Calculated properties

At the BLYP level, monoclinic As2In3P [Cm] (remark: doubtful: it includes the strain energy of another functional's geometry) shows an energy relative to the Pm ordering with 44% unlike pairs of 1.702 meV per atom.